Simulation summary

monoclinic HfO2 [P21/c], interstitial Ni, charge -1, spin 1/2, about C1 symmetry by DD-PBE0 on HSE06 geometries (remark: this charge is never the stable one) -> total hafnium spin population 0.19 electrons, total nickel spin population 0.63 electrons, total oxygen spin population 0.18 electrons
HfZrO4 [Pc], vacancy of O next to a vacancy of O, polar orthorhombic phase, Hf and Zr in alternate (001) planes, charge -1, spin 1/2, on the O site with 2 Hf and 2 Zr at a mean 2.19 Å and the O site with 2 Hf and 2 Zr at a mean 2.19 Å, about C1 symmetry by HSE06 hybrid DFT (remark: this charge is never the stable one) -> total hafnium spin population 0.23 electrons, total oxygen spin population 0.26 electrons, total zirconium spin population 0.51 electrons
HfSiO4 (hafnium silicate) [I4_1/amd, no. 141], V_{O}-V_{O} complex, spin-1/2 center with charge +1 and roughly C_2v symmetry by r²SCAN on HSE06 geometries -> total hafnium spin population 0.30 electrons, total oxygen spin population 0.29 electrons, total silicon spin population 0.41 electrons